Relaxed structures from a DFT study of interstitial He at the perfect screw dislocation in Ge (Fd-3m)

They can include metastable forms and reference structures, such as a clean host or a free molecule. Learned potentials proposed many of the starting structures, and made any amorphous part.

The defect in the dipole's cell (Ge576He), relaxed in r2SCAN:
577
Lattice="21.2816 -19.7002 2.0054 20.7081 19.7002 -2.014 0 0 16.0607" pbc="T T T"
Ge 30.151 10.284 -0.96
Ge 13.865 6.904 -0.658
Ge 27.814 7.038 -0.704
Ge 13.868 9.362 -0.729
Ge 27.825 9.49 -0.73
Ge 16.187 10.198 -0.583
Ge 16.188 12.656 -0.562
Ge 25.484 13.596 -0.593
Ge 18.551 6.134 -0.48
Ge 25.505 6.194 -0.517
Ge 20.864 6.981 -0.459
Ge 20.854 9.44 -0.514
Ge 23.171 10.287 -0.546
Ge 23.165 12.748 -0.511
Ge 18.501 13.503 -0.483
Ge 25.506 3.734 -0.381
Ge 18.479 15.962 -0.367
Ge 23.206 2.885 -0.298
Ge 18.585 3.677 -0.331
Ge 20.785 16.818 -0.333
Ge 20.724 19.274 -0.094
Ge 16.448 0.378 -0.028
Ge 40.825 0.398 -0.041
Ge 14.19 -0.475 0.051
Ge 5.842 0.478 0.074
Ge 36.107 3.587 0.069
Ge 32.255 3.862 0.11
Ge 30.056 0.54 0.349
Ge 25.744 -3.67 0.418
Ge 14.113 -2.939 0.376
Ge 5.72 2.925 0.358
Ge 28.061 -2.827 0.561
Ge 8.052 3.674 0.62
Ge 11.833 -3.872 0.673
Ge 8.047 6.153 0.725
Ge 11.819 -6.291 0.76
Ge 30.455 -6.965 0.864
Ge 10.357 9.424 1.005
Ge 31.302 9.577 1.048
Ge 9.459 -6.962 1.102
Ge 10.36 6.956 1.087
Ge 31.268 7.164 1.058
Ge 32.769 -6.157 1.209
Ge 12.693 10.2 1.227
Ge 32.756 -3.672 1.295
Ge 28.948 6.312 1.317
Ge 26.666 10.303 1.324
Ge 7.064 -2.768 1.439
Ge 12.757 2.798 1.404
Ge 15.05 6.106 1.399
Ge 17.363 9.394 1.439
Ge 24.343 9.473 1.448
Ge 26.668 12.769 1.366
Ge 15.002 13.503 1.413
Ge 35.084 -2.904 1.511
Ge 28.771 3.887 1.462
Ge 17.371 6.936 1.5
Ge 24.344 7.014 1.499
Ge 19.678 10.24 1.49
Ge 19.67 12.698 1.519
Ge 21.983 13.544 1.518
Ge 4.751 -3.637 1.558
Ge 15.074 3.644 1.555
Ge 22.033 6.165 1.561
Ge 21.955 16.001 1.644
Ge 10.758 -0.565 1.672
Ge 34.981 -0.435 1.747
He 32.51 1.331 1.653
Ge 19.756 2.852 1.715
Ge 26.561 2.915 1.682
Ge 22.058 3.705 1.703
Ge 26.615 0.446 1.945
Ge 37.31 0.362 1.897
Ge 17.54 -0.455 2.042
Ge 24.361 -0.409 2.016
Ge 2.297 0.439 1.965
Ge 12.974 0.37 1.966
Ge 19.84 0.399 1.993
Ge 6.981 -0.334 2.103
Ge 20.07 -16.847 2.229
Ge 37.156 2.81 2.166
Ge 22.367 -15.986 2.274
Ge 22.226 -3.708 2.309
Ge 17.594 -2.912 2.281
Ge 22.325 -13.528 2.418
Ge 19.946 -7.01 2.439
Ge 22.26 -6.165 2.449
Ge 15.286 -3.753 2.386
Ge 24.53 -2.854 2.356
Ge 4.553 3.743 2.373
Ge 15.328 -13.652 2.542
Ge 17.648 -12.786 2.46
Ge 24.637 -12.684 2.5
Ge 17.638 -10.319 2.522
Ge 24.632 -10.224 2.539
Ge 19.956 -9.471 2.477
Ge 15.298 -6.208 2.527
Ge 26.95 -6.921 2.62
Ge 10.625 -2.888 2.62
Ge 26.948 -9.379 2.682
Ge 29.299 -3.647 2.694
Ge 32.271 3.946 2.679
Ge 12.965 -9.479 2.758
Ge 12.984 -7.032 2.755
Ge 29.287 -6.122 2.81
Ge 9.209 3.011 2.753
Ge 9.109 0.602 3.039
Ge 30.049 0.636 3.001
Ge 32.456 6.334 2.994
Ge 30.136 10.344 3.115
Ge 33.974 -7.044 3.215
Ge 8.291 -6.115 3.189
Ge 11.551 6.116 3.166
Ge 8.312 -3.643 3.288
Ge 31.609 -2.873 3.334
Ge 30.057 3.065 3.34
Ge 11.559 3.645 3.313
Ge 13.862 9.401 3.289
Ge 27.817 9.516 3.332
Ge 13.873 6.935 3.362
Ge 27.804 7.059 3.37
Ge 16.187 10.218 3.419
Ge 16.177 12.679 3.431
Ge 25.481 13.583 3.412
Ge 36.264 -3.727 3.526
Ge 18.546 6.123 3.534
Ge 25.494 6.212 3.519
Ge 20.853 9.432 3.498
Ge 23.169 10.278 3.469
Ge 23.165 12.737 3.501
Ge 18.495 13.515 3.525
Ge 38.582 -2.909 3.649
Ge 3.55 -2.837 3.623
Ge 16.266 2.816 3.624
Ge 20.859 6.973 3.556
Ge 18.473 15.976 3.639
Ge 18.577 3.665 3.684
Ge 25.464 3.754 3.683
Ge 20.78 16.825 3.678
Ge 23.184 2.89 3.76
Ge 38.534 -0.449 3.867
Ge 27.941 -0.336 3.91
Ge 33.947 0.409 3.908
Ge 40.836 0.402 3.94
Ge 20.706 19.281 3.937
Ge 3.389 -0.393 3.96
Ge 20.997 -0.427 4.035
Ge 16.31 0.37 3.996
Ge 23.277 0.434 4.013
Ge 13.992 -0.489 4.103
Ge 5.645 0.461 4.051
Ge 18.796 -16.033 4.221
Ge 23.534 -16.809 4.252
Ge 18.759 -3.735 4.307
Ge 21.063 -2.882 4.286
Ge 31.743 -0.55 4.292
Ge 36.022 3.654 4.292
Ge 18.825 -13.577 4.44
Ge 21.144 -12.728 4.434
Ge 18.785 -6.193 4.44
Ge 25.735 -3.644 4.43
Ge 14.113 -2.936 4.392
Ge 5.727 2.924 4.37
Ge 33.678 2.86 4.393
Ge 25.809 -13.501 4.51
Ge 21.132 -10.266 4.486
Ge 16.472 -9.489 4.547
Ge 23.453 -9.422 4.53
Ge 16.471 -7.03 4.519
Ge 23.446 -6.959 4.483
Ge 28.05 -2.777 4.548
Ge 14.135 -12.785 4.627
Ge 25.766 -6.112 4.581
Ge 28.129 -12.685 4.688
Ge 14.156 -10.328 4.698
Ge 28.128 -10.228 4.704
Ge 11.778 -3.678 4.652
Ge 8.002 3.863 4.673
Ge 11.774 -6.155 4.768
Ge 8.003 6.282 4.755
Ge 30.462 -6.981 4.885
Ge 30.456 -9.443 4.959
Ge 10.363 9.431 5.02
Ge 10.357 6.97 5.095
Ge 31.302 7.065 5.058
Ge 31.327 9.505 5.059
Ge 9.446 -6.909 5.164
Ge 32.817 -6.286 5.209
Ge 32.822 -3.863 5.275
Ge 29.003 6.193 5.329
Ge 12.691 10.214 5.271
Ge 7.077 -2.813 5.425
Ge 15.05 6.091 5.412
Ge 17.363 9.393 5.442
Ge 26.641 10.335 5.355
Ge 26.647 12.789 5.397
Ge 15.015 13.483 5.432
Ge 35.099 -2.913 5.54
Ge 12.77 2.76 5.452
Ge 28.973 3.713 5.464
Ge 17.37 6.932 5.511
Ge 24.332 7.021 5.528
Ge 24.332 9.48 5.474
Ge 19.681 10.239 5.5
Ge 19.674 12.7 5.523
Ge 21.99 13.548 5.527
Ge 4.759 -3.658 5.56
Ge 15.085 3.624 5.575
Ge 22.023 6.171 5.583
Ge 21.966 16.009 5.648
Ge 9.08 0.552 5.679
Ge 19.739 2.855 5.741
Ge 26.664 2.93 5.679
Ge 22.036 3.714 5.741
Ge 35.179 -0.436 5.829
Ge 37.448 0.379 5.934
Ge 26.81 0.478 5.936
Ge 17.534 -0.459 6.01
Ge 6.864 -0.384 5.966
Ge 24.498 -0.392 6.029
Ge 2.298 0.436 6.024
Ge 19.816 0.399 5.986
Ge 12.857 0.326 6.132
Ge 20.004 -16.843 6.2
Ge 37.247 2.824 6.237
Ge 22.327 -15.996 6.259
Ge 22.241 -3.692 6.329
Ge 17.585 -2.913 6.289
Ge 22.322 -13.537 6.427
Ge 15.281 -3.761 6.406
Ge 24.552 -2.839 6.383
Ge 4.545 3.741 6.368
Ge 17.647 -12.757 6.475
Ge 24.638 -12.694 6.513
Ge 17.643 -10.297 6.539
Ge 19.961 -9.457 6.496
Ge 19.954 -6.998 6.458
Ge 15.298 -6.217 6.534
Ge 22.27 -6.152 6.467
Ge 15.325 -13.592 6.581
Ge 24.628 -10.235 6.552
Ge 26.946 -6.952 6.626
Ge 9.212 2.876 6.617
Ge 12.97 -9.488 6.74
Ge 26.954 -9.418 6.688
Ge 12.976 -7.029 6.719
Ge 29.267 -3.659 6.677
Ge 32.495 3.65 6.702
Ge 29.269 -6.131 6.817
Ge 10.625 -3.016 6.788
Ge 31.728 -0.602 6.935
Ge 32.517 6.124 6.923
Ge 10.727 -0.607 7.065
Ge 30.156 10.287 7.122
Ge 8.265 -6.096 7.24
Ge 31.622 -3.016 7.206
Ge 11.529 6.109 7.173
Ge 33.973 -7.029 7.279
Ge 11.517 3.636 7.295
Ge 27.818 7.05 7.336
Ge 13.869 9.362 7.296
Ge 27.824 9.5 7.315
Ge 8.271 -3.634 7.354
Ge 30.194 2.905 7.444
Ge 13.866 6.904 7.369
Ge 16.19 10.193 7.429
Ge 16.194 12.648 7.438
Ge 25.479 13.6 7.448
Ge 36.286 -3.759 7.531
Ge 25.511 6.202 7.526
Ge 20.851 9.443 7.52
Ge 23.167 10.291 7.493
Ge 23.161 12.752 7.524
Ge 18.504 13.5 7.536
Ge 3.571 -2.84 7.626
Ge 18.55 6.138 7.554
Ge 20.862 6.984 7.58
Ge 18.489 15.958 7.646
Ge 38.592 -2.915 7.67
Ge 16.279 2.825 7.657
Ge 18.581 3.68 7.713
Ge 25.529 3.745 7.69
Ge 20.794 16.817 7.686
Ge 33.874 0.333 7.815
Ge 23.224 2.893 7.761
Ge 38.554 -0.461 7.924
Ge 20.743 19.273 7.92
Ge 3.533 -0.391 7.978
Ge 20.978 -0.424 8.027
Ge 16.448 0.378 8.006
Ge 23.277 0.434 7.985
Ge 40.834 0.402 7.977
Ge 14.191 -0.475 8.085
Ge 27.855 -0.383 8.054
Ge 5.849 0.471 8.099
Ge 23.519 -16.805 8.247
Ge 18.855 -16.02 8.257
Ge 18.753 -3.729 8.319
Ge 21.059 -2.879 8.298
Ge 30.073 0.564 8.328
Ge 36.084 3.623 8.34
Ge 18.833 -13.565 8.45
Ge 21.148 -12.722 8.444
Ge 25.749 -3.664 8.446
Ge 14.114 -2.939 8.409
Ge 5.726 2.921 8.373
Ge 25.81 -13.502 8.531
Ge 21.138 -10.264 8.499
Ge 23.456 -9.421 8.544
Ge 16.462 -7.033 8.538
Ge 23.448 -6.962 8.498
Ge 18.778 -6.189 8.455
Ge 16.469 -9.493 8.569
Ge 25.768 -6.126 8.592
Ge 28.068 -2.816 8.589
Ge 33.772 2.753 8.561
Ge 8.055 3.671 8.641
Ge 14.141 -12.776 8.651
Ge 14.141 -10.307 8.719
Ge 28.123 -10.212 8.749
Ge 11.835 -3.873 8.708
Ge 28.122 -12.665 8.753
Ge 11.822 -6.293 8.797
Ge 8.047 6.15 8.753
Ge 30.459 -6.973 8.893
Ge 30.46 -9.44 8.975
Ge 31.361 6.944 9.036
Ge 10.356 9.418 9.034
Ge 10.36 6.952 9.116
Ge 31.363 9.417 9.054
Ge 9.463 -6.958 9.169
Ge 32.776 -6.174 9.239
Ge 32.782 -3.697 9.329
Ge 28.996 6.282 9.322
Ge 12.693 10.189 9.258
Ge 12.751 2.798 9.436
Ge 29.029 3.865 9.433
Ge 15.046 6.107 9.43
Ge 26.669 10.299 9.368
Ge 26.667 12.768 9.406
Ge 15.027 13.436 9.432
Ge 35.129 -2.976 9.549
Ge 7.062 -2.769 9.484
Ge 17.365 6.942 9.53
Ge 24.352 7.014 9.54
Ge 17.357 9.401 9.467
Ge 24.343 9.475 9.487
Ge 19.673 10.243 9.521
Ge 19.665 12.701 9.548
Ge 4.746 -3.633 9.594
Ge 15.065 3.645 9.588
Ge 22.039 6.167 9.598
Ge 21.977 13.549 9.55
Ge 10.755 -0.566 9.707
Ge 26.737 2.921 9.687
Ge 21.95 16.005 9.675
Ge 35.045 -0.538 9.793
Ge 19.764 2.856 9.757
Ge 22.073 3.707 9.753
Ge 37.352 0.355 9.935
Ge 24.382 -0.398 10.048
Ge 2.311 0.439 9.983
Ge 12.972 0.37 9.998
Ge 19.84 0.401 10.029
Ge 26.645 0.454 9.978
Ge 17.539 -0.456 10.076
Ge 6.978 -0.334 10.14
Ge 20.073 -16.84 10.211
Ge 37.367 2.813 10.223
Ge 22.37 -15.981 10.271
Ge 22.235 -3.701 10.339
Ge 17.593 -2.914 10.314
Ge 22.322 -13.525 10.442
Ge 15.285 -3.76 10.419
Ge 24.541 -2.846 10.386
Ge 4.566 3.744 10.384
Ge 17.655 -12.769 10.493
Ge 24.636 -12.683 10.526
Ge 19.963 -9.463 10.509
Ge 19.952 -7.003 10.469
Ge 22.266 -6.158 10.48
Ge 15.335 -13.612 10.595
Ge 17.645 -10.307 10.557
Ge 24.632 -10.223 10.567
Ge 26.953 -6.922 10.648
Ge 15.298 -6.217 10.559
Ge 26.949 -9.38 10.71
Ge 29.313 -3.653 10.718
Ge 10.622 -2.89 10.654
Ge 12.983 -9.504 10.789
Ge 12.985 -7.051 10.787
Ge 29.292 -6.127 10.837
Ge 9.201 3.01 10.783
Ge 32.622 3.597 10.871
Ge 30.109 0.597 10.972
Ge 32.567 6.075 10.975
Ge 9.105 0.602 11.074
Ge 30.186 10.229 11.129
Ge 33.978 -7.059 11.247
Ge 8.295 -6.124 11.243
Ge 11.547 6.115 11.198
Ge 8.312 -3.648 11.335
Ge 11.551 3.644 11.344
Ge 13.859 9.398 11.323
Ge 31.632 -2.894 11.357
Ge 30.248 2.992 11.363
Ge 13.869 6.933 11.394
Ge 27.849 7.017 11.392
Ge 27.841 9.478 11.354
Ge 25.475 13.585 11.445
Ge 36.318 -3.825 11.533
Ge 25.527 6.196 11.544
Ge 20.847 9.435 11.529
Ge 16.187 10.208 11.459
Ge 23.163 10.281 11.5
Ge 16.181 12.663 11.478
Ge 23.158 12.741 11.533
Ge 18.54 6.129 11.564
Ge 20.855 6.976 11.585
Ge 18.495 13.508 11.562
Ge 38.609 -2.934 11.673
Ge 3.544 -2.833 11.657
Ge 16.257 2.815 11.654
Ge 18.567 3.669 11.713
Ge 25.578 3.737 11.695
Ge 18.475 15.966 11.679
Ge 20.779 16.823 11.717
Ge 23.26 2.89 11.781
Ge 38.586 -0.477 11.886
Ge 27.984 -0.348 11.925
Ge 34.068 0.266 11.915
Ge 3.385 -0.388 11.992
Ge 16.306 0.368 12.026
Ge 23.292 0.434 12.044
Ge 40.879 0.391 11.962
Ge 20.71 19.277 11.98
Ge 13.987 -0.494 12.134
Ge 21.007 -0.424 12.065
Ge 5.64 0.466 12.084
Ge 23.554 -16.807 12.25
Ge 18.942 -16.025 12.256
Ge 18.763 -3.735 12.338
Ge 21.069 -2.88 12.315
Ge 31.801 -0.566 12.277
Ge 36.275 3.63 12.285
Ge 14.109 -2.944 12.423
Ge 5.716 2.928 12.4
Ge 18.84 -13.569 12.473
Ge 25.81 -13.501 12.534
Ge 21.154 -12.719 12.466
Ge 21.141 -10.259 12.518
Ge 23.451 -6.955 12.512
Ge 18.787 -6.194 12.472
Ge 25.744 -3.644 12.457
Ge 16.478 -9.496 12.586
Ge 23.46 -9.417 12.561
Ge 16.472 -7.036 12.553
Ge 25.771 -6.111 12.61
Ge 28.063 -2.785 12.571
Ge 34.085 2.638 12.606
Ge 14.17 -12.799 12.674
Ge 28.129 -12.687 12.715
Ge 14.164 -10.341 12.742
Ge 28.126 -10.231 12.733
Ge 11.775 -3.692 12.682
Ge 7.994 3.862 12.704
Ge 11.776 -6.172 12.795
Ge 8 6.281 12.786
Ge 30.459 -6.992 12.914
Ge 30.453 -9.451 12.989
Ge 31.377 6.861 13.102
Ge 10.354 6.968 13.127
Ge 10.359 9.429 13.053
Ge 31.369 9.363 13.085
Ge 9.469 -6.988 13.183
Ge 32.813 -6.305 13.241
Ge 32.825 -3.888 13.308
Ge 12.688 10.21 13.306
Ge 15.046 6.09 13.443
Ge 29.032 6.147 13.366
Ge 26.65 10.32 13.368
Ge 26.651 12.776 13.415
Ge 35.157 -3.081 13.542
Ge 7.069 -2.803 13.456
Ge 12.763 2.76 13.482
Ge 29.113 3.675 13.513
Ge 17.366 6.934 13.547
Ge 24.34 7.013 13.542
Ge 17.359 9.395 13.485
Ge 24.336 9.473 13.494
Ge 19.677 10.24 13.535
Ge 15.016 13.461 13.489
Ge 4.752 -3.655 13.593
Ge 15.078 3.623 13.605
Ge 22.027 6.169 13.603
Ge 19.671 12.7 13.562
Ge 21.986 13.55 13.563
Ge 9.074 0.554 13.714
Ge 26.76 2.91 13.718
Ge 22.048 3.71 13.739
Ge 21.961 16.01 13.688
Ge 35.293 -0.671 13.774
Ge 19.745 2.853 13.753
Ge 37.493 0.342 13.938
Ge 17.533 -0.462 14.037
Ge 6.856 -0.377 14.001
Ge 19.815 0.398 14.011
Ge 26.841 0.459 13.959
Ge 24.516 -0.393 14.055
Ge 2.299 0.437 14.063
Ge 20.13 -16.852 14.217
Ge 12.854 0.326 14.161
Ge 37.479 2.81 14.214
Ge 22.41 -15.992 14.281
Ge 17.583 -2.917 14.318
Ge 15.278 -3.768 14.436
Ge 22.247 -3.692 14.358
Ge 24.56 -2.841 14.411
Ge 4.549 3.743 14.413
Ge 22.337 -13.534 14.456
Ge 17.659 -12.762 14.519
Ge 24.648 -12.689 14.542
Ge 19.968 -9.456 14.529
Ge 19.958 -6.997 14.489
Ge 22.274 -6.152 14.497
Ge 15.345 -13.622 14.631
Ge 17.65 -10.301 14.578
Ge 24.633 -10.231 14.582
Ge 15.294 -6.227 14.566
Ge 26.957 -9.417 14.718
Ge 26.946 -6.952 14.656
Ge 29.264 -3.664 14.703
Ge 9.204 2.878 14.652
Ge 12.97 -9.505 14.77
Ge 12.97 -7.043 14.751
Ge 29.268 -6.134 14.845
Ge 10.624 -3.018 14.813
Ge 31.711 -0.592 14.916
Ge 10.725 -0.609 15.092
Ge 8.268 -6.111 15.237
Ge 31.611 -3.003 15.221
Ge 34.029 2.587 15.162
Ge 11.527 6.11 15.205
Ge 32.476 6.149 15.19
Ge 33.968 -7.033 15.317
Ge 11.513 3.636 15.327
Ge 8.271 -3.645 15.365
Ge 36.287 -3.789 15.599
Ge 33.963 0.183 15.615
Ge 38.588 -2.927 15.712
Ge 3.566 -2.837 15.662
Ge 16.28 2.824 15.679
Ge 30.05 2.92 15.693
Ge 38.547 -0.472 15.96
Ge 3.526 -0.389 16.019
Ge 23.276 0.428 16.005
Ge 20.975 -0.429 16.051
Ge 27.85 -0.399 16.091
Ge 23.528 -16.805 16.302
Ge 19.019 -16.022 16.264
Ge 18.751 -3.733 16.348
Ge 21.057 -2.883 16.325
Ge 18.859 -13.572 16.483
Ge 21.164 -12.718 16.477
Ge 21.146 -10.262 16.531
Ge 23.448 -6.963 16.529
Ge 18.774 -6.194 16.485
Ge 25.811 -13.499 16.564
Ge 16.46 -9.501 16.602
Ge 23.461 -9.42 16.575
Ge 16.458 -7.039 16.57
Ge 25.767 -6.13 16.623
Ge 14.108 -12.792 16.707
Ge 28.123 -12.663 16.785
Ge 14.127 -10.317 16.753
Ge 28.124 -10.209 16.781
Ge 30.459 -9.434 17.007
